cluster of 2 Au atoms on the bare TiC(100) surface, no reaction with the surface
functional: r²SCAN+rVV10
remark: this method missed its lab check
energy of the heaped or upright form less the flat-lying form: 0.12 eV